First-principles data

crystal; symmetry; theory; computed band gap Eg [eV]; experiment
TlCaMnBr5; C2/c; DFT-HSE06; 4.9; -
BaPd2SbAs; I4/mmm; DFT-HSE06; 0.0; -
Rb2SrPuO6; Fm-3m; DFT-HSE06; 2.5; -
Ga3O3(AsO4); R3m; DFT-HSE06; 4.6; -
Ag5SiO4; Pnnm; DFT-HSE06; 1.5; -
YbAl2Si2; P-3m1; DFT-HSE06; 0.0; -
C9H14N2O2S2; P-1; DFT-HSE06; 3.6; -
FePdAu; I4mm; DFT-r2SCAN; 0.0; -
Cs3GeS3; C2/m; DFT-HSE06; 3.1; -
SrYAl3O7; Cmm2; DFT-HSE06; 6.0; -
RbLiU2S5; I4/mcm; DFT-r2SCAN; 0.7; -
LiRaGaF6; P312; DFT-HSE06; 8.2; -
Li2Fe2NpO6; C2/m; r2SCAN+U; 1.3; -
calcium hydrogen difluoride; Fddd; DFT-HSE06; 10.2; -
Pd2Te3; R-3m; DFT-HSE06; 0.0; -
C20H14F2; P2_1/c; DFT-HSE06; 3.1; -
C16H16ClNO2; P-1; DFT-HSE06; 3.6; -
Y3Co4Ni2; P-6m2; DFT-r2SCAN; 0.0; -
hcp palladium; P6_3/mmc; DFT-HSE06; 0.0; Pd (phase not stated): band gap = 0 eV (a metal, no gap)
MgFeV(P2O7)2; P1; DFT-HSE06; 2.9; -
LaScTe2; R-3m; r2SCAN+rVV10; 0.0; -
SrFeSi4O10; P4/ncc; DFT-HSE06; 4.2; -
FeNiPt; Amm2; DFT-r2SCAN; 0.0; -
Pb2ScAlSe5; Cmc2_1; r2SCAN+rVV10; 1.6; -